Simulation summary

monoclinic gallium sesquioxide, Ga-site Os, charge +2, spin 3/2, on the Ga site with 6 O at a mean 2.00 Å, about Cs symmetry, nucleus: Ga with 4 O at 1.81 to 1.93 Å, 3.47 Å from the atom with the most spin, mean of 2 alike by HSE06 (remark: the isotropic part lacks core polarization) => Fermi contact term for ⁶⁹Ga 7.31 MHz, Ga-69 dipolar hyperfine constant A_dip (A∥ = A_iso + 2A_dip) 0.95 MHz
wurtzite gallium mononitride, complex of Ga-site Al and Ga-site Mn, charge -1, spin 5/2, about C1 symmetry, nucleus: Ga with 4 N at 1.90 to 1.96 Å, 3.18 Å from the atom with the most spin by PBEsol on HSE06 geometries (remark: the isotropic part lacks core polarization) => Fermi contact term for ⁶⁹Ga 12.0 MHz, Ga-69 dipolar hyperfine constant A_dip (A∥ = A_iso + 2A_dip) 0.57 MHz
zinc-blende GaAs (space group F-43m), Ta on Ga's site, charge +1, spin 1/2, about D2d symmetry, nucleus: Ga with 4 As at 2.45 Å, 8.02 Å from the atom with the most spin, mean of 8 alike by HSE06 (remark: the isotropic part lacks core polarization) => Fermi contact term for ⁶⁹Ga 4.19 MHz, Ga-69 dipolar hyperfine constant A_dip (A∥ = A_iso + 2A_dip) 0.21 MHz